Calculated properties

With HSE06, we obtain for In on Hf's site near the interface of amorphous HfO2 on amorphous In3GaZn2O8 (1.2 Å into the amorphous HfO2 from interface 2, at a site bonded to 6 O) (remark: one site in one model; a metastable level; this method missed its lab check) a Fermi level above the amorphous In3GaZn2O8 VBM at which charge states 0 and -1 have equal formation energy of 0.99 eV, a thermodynamic transition level (0/-1), energy below the conduction band minimum of amorphous In3GaZn2O8 of 1.27 eV, a Fermi level above the amorphous HfO2 VBM at which charge states 0 and -1 have equal formation energy of 0.94 eV and a thermodynamic transition level (0/-1), energy below the conduction band minimum of amorphous HfO2 of 4.61 eV.